With r²SCAN, we obtain for S on the C site in V2GaC MAX phase (1 of 8 replaced) a density of states within about 0.4 eV of the Fermi level of 0.601 states/eV per atom.
Calculations on neutral antisite Se on the Sn sublattice (next to 4 Se and 2 Te) in Sn3TeSe3 [P21/m] (calculated in a cell of 28 atoms) with r²SCAN yield a density of states within about 0.4 eV of the Fermi level of 0.374 states/eV per atom.
With TASK, we obtain for rock-salt HfN [Fm-3m] a density of states within about 0.4 eV of the Fermi level of 0.261 states/eV per atom.
With TASK, we obtain for ordered MoAs1.5P0.5 [P1] a density of states within about 0.4 eV of the Fermi level of 0.187 states/eV per atom.
Calculations on a neutral Cu vacancy (next to 8 Cu) in RuNiCu9Al [P3m1] (36-atom cell) with PBEsol yield a density of states within about 0.4 eV of the Fermi level of 0.666 states/eV per atom.
Calculations on a substitutional Ta impurity in W (1 of 32 replaced) with AM05 yield a density of states within about 0.4 eV of the Fermi level of 0.492 states/eV per atom.
Calculations on Sr2AgPdAu8 [P-6m2] with r²SCAN (remark: doubtful) yield a density of states within about 0.4 eV of the Fermi level of 0.299 states/eV per atom.
Calculations on Mn3AlB4 [Pmmm] with GAM yield a density of states within about 0.4 eV of the Fermi level of 0.497 states/eV per atom, a spin polarisation near the Fermi level of 20.03 % and a largest spin moment on one atom of 2.040 μB.
With HSE03, we obtain for ordered Sn0.6Ge0.4S0.4Se1.6 [P-3m1] a density of states within about 0.4 eV of the Fermi level of 0.142 states/eV per atom.
Calculations on TiNiCuZn [F-43m] with r2SCAN+rVV10 yield a density of states within about 0.4 eV of the Fermi level of 0.668 states/eV per atom.
Calculations on Y5Ge3 [P63/mcm] with mTASK yield a density of states within about 0.4 eV of the Fermi level of 0.387 states/eV per atom.
Calculations on ordered NbWS2.5Se1.5 [Cm] with GFN1-xTB (tight binding) (remark: doubtful: it relaxed to a cell whose proportions differ from the given one's by over 8%) yield a density of states within about 0.4 eV of the Fermi level of 0.548 states/eV per atom.
With LDA, we obtain for a neutral La-on-Mg antisite in Mg2LaSi2 [I4/mmm] (25-atom cell) a density of states within about 0.4 eV of the Fermi level of 0.480 states/eV per atom.
With r²SCAN, we obtain for Si on the In site in Mg2TiRh4In [P4/mmm] (1 of 4 replaced) a density of states within about 0.4 eV of the Fermi level of 0.243 states/eV per atom.
Calculations on SrIrIn6 [Pmma] with r2SCAN+SOC yield a density of states within about 0.4 eV of the Fermi level of 0.290 states/eV per atom.
With HSEsol, we obtain for Ta substituting for Sc (15-fold site) in Sc2Ni12P7 [P-6] (1 in 4) a density of states within about 0.4 eV of the Fermi level of 0.296 states/eV per atom.